Q: What does r²SCAN give for hexagonal Mn$_5$Pd intermetallic (space group P$\bar{6}$2m)?
A: The near-Fermi-level density of states (DOS, window half-width ≈ 0.2 eV) is 1.318 states/eV per atom, the G$_{VRH}$ is 86.85 GPa, the E$_{VRH}$ is 236.8 GPa, the elastic modulus C$_{11}$ is 377.8 GPa, the elastic modulus C$_{12}$ is 281.6 GPa and the elastic modulus C$_{13}$ is 190.6 GPa.

Q: What does rev-vdW-DF2 give for trigonal Hf$_2$PtS$_6$ (hafnium platinum sulfide) (space group P$\bar{3}$m1)?
A: The heat of formation is -1.31 eV/atom.

As measured, unstrained Ti3Al (P63/mmc) has a band gap of 0 eV (metallic, no gap).
Task: estimate the r2SCAN+D3(BJ)-ATM result for α2-Ti$_3$Al (+2.4% biaxial strain in the (10-10) plane).
Answer: calculated band gap E$_g$ 0.00 eV

Task: estimate the HSE06 result for orthorhombic Ag$_3$InSb$_2$ (silver indium antimonide) (space group Cmcm).
Answer: near-Fermi-level density of states (DOS, window half-width ≈ 0.4 eV) 0.328 states/eV per atom